| Crystal | System | Functional | Remark | Result |
|---|---|---|---|---|
| gas-phase insertion reaction of SiF2 with AlCl3 giving Al(SiClF2)Cl2 | - | PBE0-D3(BJ)//ωB97X-D3(BJ) | - | reaction enthalpy at 298 K -97.0 kJ/mol |
| Si–O bond-breaking reaction of the SiO2 model cluster Si(OSiH3)2F-OSiH3 with HF and AcOH in water | with 3 extra water molecules treated explicitly, 1 mol L⁻¹ preassembled etchant, via an associative pathway | ωB97M-V/SMD//B3LYP-D4 | this method missed its lab check | electronic energy of the reactant complex relative to the separated reactants -33.0 kJ/mol; electronic energy of the first transition state relative to the separated reactants (Si-F forms) -32.7 kJ/mol; electronic energy of the first intermediate relative to the separated reactants (adduct) -56.0 kJ/mol; electronic energy of the second transition state relative to the separated reactants (H transfer) -30.2 kJ/mol; electronic energy of the second intermediate relative to the separated reactants (adduct) -33.9 kJ/mol; electronic energy of the third transition state relative to the separated reactants (Si-O breaks) -32.4 kJ/mol |